DFT results

HSE06 predicts that a complex of one oxygen vacancy and one added nitrogen atom near the boundary between an amorphous Al2O3 film and bixbyite-phase In2O3(001) (located in bixbyite-type In2O3 at a distance of 0.0 Å from interface 1) (remark: one site in one model; a metastable level; includes a wider rearrangement of the stack; this method missed its lab check) has a +2/+1 transition level above the VBM of bixbyite In2O3 of 1.84 eV and a +1/0 transition level above the VBM of bixbyite In2O3 of 1.26 eV.